DFT results

When ScAsS (#156) is calculated with a calculation of the electrons' pair interaction (RPA screening on LDA's bands), the Coulomb parameter μ is 0.32. When Ti6Si2B (#189) is calculated with a calculation of the electrons' pair interaction (RPA screening on LDA's bands), the Coulomb parameter μ is 0.23. When Ti8N7 (#225) is calculated with a calculation of the electrons' pair interaction (RPA screening on LDA's bands), the Coulomb parameter μ is 0.44.